Formula, Space group, System, Theory, Result
C3Ga2Hf5, C2/m, -, r2SCAN meta-GGA, lattice constant a 5.693 Å; lattice constant b 3.287 Å; lattice constant c 16.67 Å
cinnabar (HgS), P3221, "substitutional Sn on the S site (SnS), 1 of 12 replaced", r2SCAN+D3(BJ), lattice constant a 4.183 Å; lattice constant c 9.578 Å; mean distance from the doped site to its 2 nearest neighbours 2.676 Å; change in volume per atom 2.393 %
Al2In, P-3m1, -, r2SCAN meta-GGA, lattice constant a 3.009 Å; lattice constant c 7.445 Å; density 4.800 g/cm³; mean distance to the nearest neighbour 2.883 Å; shortest distance between two atoms 2.819 Å
Ag2Ca3Pd7, C2/m, -, r2SCAN meta-GGA, lattice constant a 9.383 Å; lattice constant b 5.417 Å; lattice constant c 9.419 Å
Hf4Co7Ge6, Im-3m, "V substituting for Co (6-fold site), 14.3% V", r2SCAN meta-GGA, lattice constant a 7.832 Å; mean distance from the doped site to its 6 nearest neighbours 2.528 Å; change in volume per atom 2.048 %
Au2La3, Fmmm, -, r2SCAN meta-GGA, lattice constant a 5.385 Å; lattice constant b 5.387 Å; lattice constant c 19.86 Å; density 9.344 g/cm³; mean distance to the nearest neighbour 3.234 Å; mean distance from Au to its 8 nearest neighbours 3.255 Å
B4MoV2, Immm, "substitutional Ga on the B site (Ga_B) (9-fold site), 1 of 20 replaced", r2SCAN meta-GGA, lattice constant a 3.052 Å; lattice constant b 3.112 Å; lattice constant c 13.45 Å; mean distance from the doped site to its 2 nearest neighbours 2.020 Å; change in volume per atom 3.228 %
Ca3MoO6, R-3, -, r2SCAN meta-GGA, lattice constant a 9.347 Å; lattice constant c 10.94 Å
In5P3S3, Pm, "substitutional Zn on the In site (ZnIn) (next to 1 P and 3 S), 1 of 15 replaced", r2SCAN meta-GGA, lattice constant a 4.062 Å; lattice constant b 12.22 Å; lattice constant c 5.861 Å; mean distance from the doped site to its 4 nearest neighbours 2.379 Å; change in volume per atom -1.210 %
B7N4P3, Imm2, "C substituting for N (site 3 of 4), 12.5% C", r2SCAN meta-GGA, lattice constant a 2.816 Å; lattice constant b 2.854 Å; lattice constant c 28.64 Å; mean distance from the doped site to its 4 nearest neighbours 1.653 Å; change in volume per atom 0.230 %
Cd3Mg3STe5, P3m1, "substitutional Hg on the Cd site (HgCd) (next to 3 S and 1 Te), 1 of 12 replaced", r2SCAN meta-GGA, lattice constant a 4.527 Å; lattice constant c 22.17 Å; mean distance from the doped site to its 4 nearest neighbours 2.752 Å; change in volume per atom 0.126 %
CaS2Y, R-3m, "substitutional Mg on the Ca site (MgCa), 1 of 7 replaced", r2SCAN meta-GGA, lattice constant a 3.911 Å; lattice constant c 19.52 Å; mean distance from the doped site to its 6 nearest neighbours 2.689 Å; change in volume per atom -1.502 %
BrTe11Ti15, Cm, -, r2SCAN meta-GGA, lattice constant a 14.37 Å; lattice constant b 11.21 Å; lattice constant c 10.13 Å
Mo2S6W, -, "substitutional Sc on the W site (ScW) in a sheet, 1 of 4 replaced", r2SCAN meta-GGA, lattice constant a 5.586 Å; height between the outermost atoms 3.097 Å; mean distance from the doped site to its 6 nearest neighbours 2.529 Å; change in area per atom 2.611 %
La2CuO4, Cmce, "K substituting for La, 1 in 8", r2SCAN meta-GGA, lattice constant a 5.318 Å; lattice constant b 13.20 Å; lattice constant c 5.327 Å; mean distance from the doped site to its 8 nearest neighbours 2.788 Å; change in volume per atom -1.870 %
Ir2U, Fd-3m, "substitutional Zr on the U site (ZrU), 1 of 8 replaced", DFT (PBEsol), lattice constant a 7.422 Å; mean distance from the doped site to its 16 nearest neighbours 3.106 Å; change in volume per atom -0.335 %
AlB4Mg, P6/mmm, "substitutional Ag on the Mg site (AgMg), 1 of 4 replaced", r2SCAN meta-GGA, lattice constant a 3.031 Å; lattice constant c 6.812 Å; mean distance from the doped site to its 12 nearest neighbours 2.559 Å; change in volume per atom 1.770 %
Ga3La2Pt4Y, C222, "substitutional Pb on the Ga site (PbGa) (8-fold site), 1 of 9 replaced", DFT (PBEsol), lattice constant a 6.069 Å; lattice constant b 6.087 Å; lattice constant c 11.22 Å; mean distance from the doped site to its 8 nearest neighbours 3.015 Å; change in volume per atom 1.921 %
K3AuSn4, Pmmn, -, r2SCAN meta-GGA, lattice constant a 7.065 Å; lattice constant b 12.54 Å; lattice constant c 6.582 Å
Ac2MgO4, I4/mmm, -, r2SCAN meta-GGA, lattice constant a 3.954 Å; lattice constant c 13.14 Å
V7Mo, R-3m, "Fe substituting for Mo, 1 in 4", r2SCAN meta-GGA, lattice constant a 8.317 Å; lattice constant c 10.68 Å; mean distance from the doped site to its 14 nearest neighbours 2.721 Å; change in volume per atom -1.543 %
Al5Co2RhRu2, P1, "substitutional Pt on the Co site (PtCo) (14-fold site), 1 of 6 replaced", r2SCAN meta-GGA, lattice constant a 2.960 Å; lattice constant b 6.539 Å; lattice constant c 6.555 Å; mean distance from the doped site to its 14 nearest neighbours 2.736 Å; change in volume per atom 1.371 %
GdBiO3, Cm, "N substituting for O (site 4 of 4), 16.7% N", DFT (PBEsol), lattice constant a 9.133 Å; lattice constant b 8.607 Å; lattice constant c 4.344 Å; mean distance from the doped site to its 3 nearest neighbours 2.354 Å; change in volume per atom 1.025 %
AlLa3O, Pm-3m, "substitutional S on the O site (SO), 1 of 8 replaced", r2SCAN meta-GGA, lattice constant a 5.095 Å; mean distance from the doped site to its 6 nearest neighbours 2.699 Å; change in volume per atom 3.567 %
Al2NP, Pmc21, "substitutional C on the P site (CP), C doping level: 12.5%", r2SCAN meta-GGA, lattice constant a 3.372 Å; lattice constant b 6.027 Å; lattice constant c 5.596 Å; mean distance from the doped site to its 4 nearest neighbours 1.996 Å; change in volume per atom -3.607 %
Al3Ga3Nb2, P-4m2, "substitutional Zr on the Nb site (ZrNb), 1 of 8 replaced", r2SCAN meta-GGA, lattice constant a 3.816 Å; lattice constant c 8.632 Å; mean distance from the doped site to its 12 nearest neighbours 2.843 Å; change in volume per atom 1.179 %
Bi2KNa2Rb3, P3m1, "substitutional Te on the Bi site (TeBi) (site 1 of 2), 1 of 8 replaced", r2SCAN meta-GGA, lattice constant a 5.815 Å; lattice constant c 11.75 Å; mean distance from the doped site to its 3 nearest neighbours 3.461 Å; change in volume per atom 0.882 %
half-Heusler GePdZr, F-43m, -, r2SCAN meta-GGA, lattice constant a 6.133 Å; density 7.782 g/cm³; mean distance to the nearest neighbour 2.656 Å; shortest distance between two atoms 2.656 Å
PdYbZn, -, "slab model of the (001) surface, thickness: approx. 8 Å", DFT (PBEsol), lattice constant a 4.220 Å; lattice constant b 6.849 Å; mean distance to the nearest neighbour 2.645 Å; height between the outermost atoms 6.687 Å
BiNi2Sc5, I4/mcm, -, r2SCAN meta-GGA, lattice constant a 6.970 Å; lattice constant c 13.52 Å
Bi2Cl9Cs3, P321, "substitutional Sb on the Bi site (SbBi), 1 of 4 replaced", DFT (PBEsol), lattice constant a 7.632 Å; lattice constant c 9.349 Å; mean distance from the doped site to its 6 nearest neighbours 2.650 Å; change in volume per atom -0.288 %
orthorhombic CaHfO3, -, "substitutional F on the O site (FO) (next to 2 Ca and 2 Hf), 1 of 24 replaced", r2SCAN meta-GGA, lattice constant a 5.731 Å; lattice constant b 8.011 Å; lattice constant c 5.564 Å; mean distance from the doped site to its 4 nearest neighbours 2.345 Å; change in volume per atom 0.645 %